First-principles data

Formula	Space group	System	Functional	Remark	Result
Sc2AlN3	C2/m	(001) surface plane, 11.8 Å film	r²SCAN	-	computed smallest direct gap 1.494 eV
ZrSeTe	P3m1	isolated sheet, 2 layers	PBE+D3(BJ)	-	density of states within about 0.2 eV of the Fermi level 0.256 states/eV per atom
ordered InP0.5Sb0.5	R3m	neutral Sb(i), 28-atom cell, from the pure elements	r²SCAN	-	formation energy 2.71 eV
ScGe2SbTe5	P3m1	neutral v(Ge) (site 2 of 2), 36-atom cell, from the pure elements	PET-OMAD-S (machine-learned potential)	doubtful: it includes the strain energy of another functional's geometry	formation energy 0.46 eV